Computed values

At the PET-MAD-S 1.6 (machine-learned potential) level, SnGe2SiO8 in Cmm2, #35 (remark: without LO-TO splitting) shows a top optical phonon of 862 cm⁻¹.
According to SevenNet-l3i5 (machine-learned potential), Ge2ZrSnO6 in P4/mmm has a volume of 14 Å³ per atom.
According to DFT-PBEsol, BiTaO4 in Cmmm has an energy of formation of -2.2 eV per atom.
According to LDA (VWN), CoCuAl in P3m1, #156 has a net moment of 0.3 μB per atom.